First-principles data

With HSE03, we obtain for Fe3 Ga1 Si2 (P6/mmm, No. 191) (+0.8% biaxial strain parallel to (0001)) a calculated band gap of 0.00 eV.
With vdW-DF-cx, we obtain for Cd2 K1 Na2 Rb1 Te4 (C222, No. 21) a volume of 33.6 Å³/atom.
With HSE06, we obtain for Al2 N1 P1 (Pmc21, No. 26) (-2% biaxial strain parallel to (010)) a calculated smallest direct gap of 1.452 eV.
With PET-MAD-S 1.6 (machine-learned potential), we obtain for Al3 As2 P1 (I-4m2, No. 119) (+1% biaxial strain parallel to (001)) a volume of 22.3 Å³/atom.
With HSE06, we obtain for MgNiO2 (Pmmm) (-1.5% uniaxial strain along [001]) a highest zone-centre vibration of the computed cell of 592.2 cm⁻¹, a largest spin moment on one atom of 1.685 μB, an energy relative to the unstrained cell of 2.091 meV/atom and a uniaxial stress, positive in tension of -5.025 GPa.
Calculations on Ag1 Mg1 Si2 Sr1 (I-4m2, No. 119) with r²SCAN yield a calculated band gap of 0.00 eV.
Calculations on Cd1 Sb2 Sr2 (Cmc21, No. 36) (uniaxial strain ε = -0.5% along [001]) with PBEsol yield a volume of 32.5 Å³/atom.
Calculations on Cu2 Ge1 S2 Se1 (Imm2, No. 44) with PET-MAD-S 1.6 (machine-learned potential) yield a lowest optical phonon at the zone centre (negative if imaginary) of 66.10 cm⁻¹, a mean lattice thermal conductivity at 300 K of 3.982 W/(m K) and a mean lattice thermal conductivity at 300 K with a single isotope of each element of 4.009 W/(m K).
With r²SCAN, we obtain for Al1 As3 Ga2 (C2221, No. 20) a lowest optical phonon at the zone centre (negative if imaginary) of 79.55 cm⁻¹, a mean lattice thermal conductivity at 300 K of 31.94 W/(m K) and a mean lattice thermal conductivity at 300 K with a single isotope of each element of 32.40 W/(m K).
With PBEsol, we obtain for Ag1 Cd1 Cu1 Se4 Si1 (I-4, No. 82) (remark: without LO-TO splitting) a highest zone-center phonon frequency of 394 cm-1.
With HSE06+BSE, we obtain for Sr2HfSnO6 (C2/m) (on the lattice of Sr2TiSnO6) a refractive index at 589 nm with excitons of 2.056.
With PBEsol, we obtain for K2BeGeTe4 (I-4) a mean electron effective mass of 3.23 m_e.
Calculations on Al1 Zn3 (I4/mmm, No. 139) with r²SCAN yield a lattice constant a of 3.893 Å, a lattice constant c of 7.852 Å, a density of 6.226 g/cm³ and a mean distance to the nearest neighbour of 2.753 Å.
With r²SCAN, we obtain for indium orthoniobate (F-43m, No. 216) a lowest optical phonon at the zone centre (negative if imaginary) of 14.01 cm⁻¹, a mean electronic relative permittivity of 2.297, a long-wavelength refractive index (mean over directions) of 1.516 and a birefringence (extraordinary less ordinary index) of 0.000.
With HSE06, we obtain for Ti1 Zn5 (Cmmm, No. 65) a density of states within about 0.2 eV of the Fermi level of 0.397 states/eV per atom, a shear modulus (Hill average) of 50.80 GPa, a Young's modulus (Hill average) of 128.8 GPa, a Poisson's ratio (Hill average) of 0.268, a longitudinal speed of sound in a polycrystal of 4.811 km/s and a transverse speed of sound in a polycrystal of 2.708 km/s.
With HSE12s, we obtain for Al2 Ca6 O1 (C2/m, No. 12) a calculated band gap of 0.00 eV.